Calculations on an O atom (bonded to 1 Ga and 3 Zn at 1.85 to 2.43 Å) in InGaZnO4 (amorphous, low density, 5.24 g/cm³) (no defects, quench #3) with LAK on r2SCAN geometries (remark: such values missed their lab check; a learned potential made the glass) yield a ¹⁷O QCC (C_Q) of 3.86 MHz.